First-principles data

compound & space group & method & result \\
\hline
InAlCl$_4$ & Pnma & r2SCAN+rVV10 & ρ 2.78 g/cm^3; energy above the convex hull of competing phases -34 meV per atom; atomization energy per atom 3.55 eV atom⁻¹ \\
Ti$_2$W$_2$Os$_2$Si$_3$ & Ima2 & DFT-PBE & ρ 11.69 g/cm^3; atomization energy per atom 6.98 eV atom⁻¹; DOS at E$_F$ 0.26 per eV per atom \\
CoAlO$_3$ & C2/m & r2SCAN+U & ρ 4.77 g/cm^3; energy above the convex hull of competing phases 87 meV per atom \\
ZnNi$_3$B$_2$ & C2/m & DFT-r2SCAN & ρ 7.93 g/cm^3; energy above the convex hull of competing phases -28 meV per atom; atomization energy per atom 4.93 eV atom⁻¹; DOS at E$_F$ 0.31 per eV per atom \\
MnCoB$_4$ & Pbam & DFT-r2SCAN & ρ 5.30 g/cm^3; atomization energy per atom 5.57 eV atom⁻¹; DOS at E$_F$ 0.222 per eV per atom \\
Cs$_2$TlSbCl$_6$ & R-3 & r2SCAN+rVV10 & ρ 3.88 g/cm^3; energy above the convex hull of competing phases 25 meV per atom; atomization energy per atom 3.11 eV atom⁻¹ \\
CsMnF$_4$ & P4/n & r2SCAN+rVV10 & ρ 4.48 g/cm^3; energy above the convex hull of competing phases -16 meV per atom; atomization energy per atom 4.36 eV atom⁻¹ \\
CsMn4As3 & P-3m1 & r2SCAN+rVV10 & ρ 5.06 g/cm^3; energy above the convex hull of competing phases 105 meV per atom; atomization energy per atom 3.45 eV atom⁻¹ \\